Computed values

Calculations on tetragonal Ni₂FeZr₆ (I4/mcm, No. 140) with DFT-PBE yield a formation energy of -0.27 eV/atom.
With DFT-r2SCAN, we obtain for orthorhombic Re₄ZrSi₂ (Cmmm, No. 65) a formation energy of -0.41 eV/atom.
With r2SCAN+U, we obtain for K2MnPdCl6 (P4/m) a formation energy of -1.59 eV/atom.
Calculations on tetragonal Mn₅Sb₂O₁₂ (I4₁/acd, No. 142) with DFT-r2SCAN yield a formation energy of -1.75 eV/atom.
With DFT-r2SCAN, we obtain for In2Ti3TeO12 (Cmm2) a formation energy of -2.40 eV/atom.
Calculations on monoclinic Cu(HCO₂)₂ (P2₁/c, No. 14) with DFT-r2SCAN yield a formation energy of -0.87 eV/atom.
With DFT-PBE, we obtain for K2NiF4-type RuSr₂O₄ a formation energy of -2.09 eV/atom.
With DFT-r2SCAN, we obtain for tetragonal Sn₈Ni₉CoTi₈ (P-42m, No. 111) a formation energy of -0.51 eV/atom.
With r2SCAN+rVV10, we obtain for trigonal AlRbGe₂O₆ (P-31m, No. 162) a formation energy of -2.28 eV/atom.
With vdW-DF3-opt2, we obtain for orthorhombic IrBiS (Pca2₁, No. 29) a formation energy of -0.27 eV/atom.
Calculations on rhombohedral Fe₃MoS₆O₂₄ (R3, No. 146) with DFT-r2SCAN yield a formation energy of -1.51 eV/atom.
With r2SCAN+rVV10, we obtain for ScThS3 (Cmcm) a formation energy of -2.27 eV/atom.
With rev-vdW-DF2, we obtain for monoclinic NbTe₃ (P2₁/m, No. 11) a formation energy of -0.31 eV/atom.
Calculations on monoclinic LiBeSO₄F (Cc, No. 9) with DFT-HSE06 yield a formation energy of -2.21 eV/atom.
With DFT-r2SCAN, we obtain for rhombohedral HfSeS (R-3m, No. 166) a formation energy of -1.68 eV/atom.
With DFT-r2SCAN, we obtain for rhombohedral K₃Ca₂Cm₃S₈ (R-3m, No. 166) a formation energy of -2.14 eV/atom.
Calculations on monoclinic TaNF (P2₁/c, No. 14) with DFT-r2SCAN yield a formation energy of -1.98 eV/atom.
With r2SCAN+U, we obtain for monoclinic Mn₃LiO₆ (C2/m, No. 12) a formation energy of -1.96 eV/atom.
With PBE+D3, we obtain for Cl2·H2O (P21) a formation energy of -0.69 eV/atom.
With r2SCAN+rVV10, we obtain for orthorhombic SnCdAg₂Se₄ (Pmn2₁, No. 31) (without spin polarization) a formation energy of -0.39 eV/atom. When SnCdAg2Se4 (orthorhombic, Cmc21) is measured, the formation enthalpy is -300.8 kJ/mol (298 K, EMF).
With DFT-r2SCAN, we obtain for rhombohedral PuS (R-3m, No. 166) a formation energy of -2.18 eV/atom. As measured, PuS (Fm-3m) has a formation enthalpy of -105 kcal/mol (298 K).
With DFT-r2SCAN, we obtain for FeRuTe4 (P2/m) a formation energy of -0.22 eV/atom.
With DFT-r2SCAN, we obtain for CuBe2BS4 (Pmn21) a formation energy of -0.83 eV/atom.
With DFT-r2SCAN, we obtain for ScMoB3 (Cmcm) a formation energy of -0.76 eV/atom.
With DFT-r2SCAN, we obtain for monoclinic UScO₄ (P2/c, No. 13) a formation energy of -3.67 eV/atom.
Calculations on rhombohedral V₃LiCs₂F₁₂ (R-3m, No. 166) with r2SCAN+U yield a formation energy of -3.23 eV/atom.
Calculations on cubic ordered Rb₀.₂₅K₀.₇₅Cl (Pm-3m, No. 221) with r2SCAN+rVV10 yield a formation energy of -2.28 eV/atom.
Calculations on trigonal Fe₈LaBa (P-3m1, No. 164) with DFT-r2SCAN yield a formation energy of 0.07 eV/atom.
Calculations on tetragonal Ta₃Zr₅N₄ (P4mm, No. 99) with DFT-r2SCAN yield a formation energy of -1.29 eV/atom.
With DFT-r2SCAN, we obtain for CmB3C3 (Pm-3n) a formation energy of -0.05 eV/atom.
With DFT-r2SCAN, we obtain for hexagonal SrTlIO₆ (P6₃22, No. 182) a formation energy of -1.20 eV/atom.
Calculations on trigonal Sc₃Li₂NaF₁₂ (P3, No. 143) with DFT-r2SCAN yield a formation energy of -3.83 eV/atom.